Calculations on the reaction cyclo[CH2CH2CH2CH2CH2CH2]* → cyclo[CH2CH2CH2CH2CH2CH]* + H* on Ru(0001) with harmonic transition-state theory on rev-vdW-DF2 (remark: this method missed its lab check on barriers) yield a log10 of the forward rate constant in s⁻¹ (200 °C) of 6.7, a log10 of the forward rate constant in s⁻¹ (300 °C) of 7.8, a log10 of the forward rate constant in s⁻¹ (400 °C) of 8.5, a log10 of the backward rate constant in s⁻¹ (300 °C, per site at unit coverages) of 6.4 and a log10 of the reaction probability per collision from the gas (300 °C) of -1.3.